Simulation summary

| Compound | Case | Theory | Remark | log10(net TOF / s⁻¹) at 150 °C, without competing reactions | log10(net TOF / s⁻¹) at 250 °C, without competing reactions | log10(net TOF / s⁻¹) at 350 °C, without competing reactions | log10(net TOF / s⁻¹) at 450 °C, without competing reactions |
|---|---|---|---|---|---|---|---|
| a-SiO2 (4.1 OH/nm²) | reaction O-H* + Hf(MeCp)2Me(OMe) → O-Hf(MeCp)2Me* + MeOH (Hf(MeCp)2Me(OMe) = methoxo(methyl)bis(methylcyclopentadienyl)hafnium), 1.45 nm² supercell, gas pressure 10 Pa | transition-state theory on optB88-vdW//r²SCAN+rVV10 | r2SCAN+rVV10 missed its lab check on sticking probabilities; one patch of a glass that a learned potential made; the reference surface relaxed to a lower form; the slab has a lower form | 2.7 | 3.9 | 3.5 | 2.5 |